B20 AuBe by DFT (r2SCAN) => unit cell dimension a 4.687 Å; vs measured: a = 4.67 Å (β, FeSi type (B20))